First-principles data

## IrTa (No. 51)
PBEsol + Boltzmann transport results
remark: the same calculation in r2SCAN missed its lab check; the phonons aren't converged; the lattice has imaginary phonons at 295 K in one or more functionals; the mean free path is too short for Boltzmann transport to be reliable
phonon-limited electrical resistivity along a at 673 K: 104 μΩ cm
phonon-limited electrical resistivity along b at 673 K: 56.1 μΩ cm
ρc(673 K), phonon-limited: 59.9 μΩ cm
direction-averaged phonon-limited resistivity at 673 K: 68.0 μΩ cm